{"formula": "Si0.5Ge0.5(100) with OH and H coadsorbed at the Si and Ge sites, respectively, of every dimer, on alternate sides of the row", "case": "surface Si atom (bonded to O, Si and Ge, and to O of the adsorbate; 1.4 Å below the adsorbate-free surface's top heavy atom) beside reacted hexafluoroacetylacetone (enol) (inserted into a surface Ge-Si bond), coverage 0.82 per nm²", "xc": "PBEsol ΔSCF on r²SCAN+rVV10 geometries", "remark": "its lab check passed, but had no case like this; one random arrangement of the alloy; other products may be lower", "E_B(Si 2p3/2) (adsorbate-free surface E_vac = 0, calibrated to one experimental line) [eV]": 105.34, "Si 2p3/2 CLS relative to the substrate component [eV]": 1.58}